Calculated properties

| formula | case | theory | remark | Voronoi atomic spin population ρ [electrons] |
|---|---|---|---|---|
| baddeleyite-type hafnium oxide | Si–Zr defect pair (Si(Hf)–Zr(Hf)), charge -1, spin 1/2, about C1 symmetry, nucleus: Si with 3 O at 1.67 to 1.70 Å, part of the defect and with the most spin | PBEsol on HSE06 geometries | - | 0.562 |
| 4H-silicon carbide | Si-site Pd (Pd(Si)), 4H polytype, charge -2, spin 1, on the hexagonal site of Si, about C3v symmetry, nucleus: Si with 4 C at 1.81 to 1.91 Å, 3.1 Å from the atom with the most spin, mean of 3 alike | DD-PBE0 on HSE06 geometries | the ground state is unsure | 0.005 |
| zinc-blende gallium phosphide | vacancy–H defect pair (v(P)–H(i)), charge +1, spin 1/2, about Cs symmetry, nucleus: P with 4 Ga at 2.34 to 2.36 Å, 2.34 Å from the atom with the most spin | DD-PBE0 on HSE06 geometries | this charge is never the stable one | 0.065 |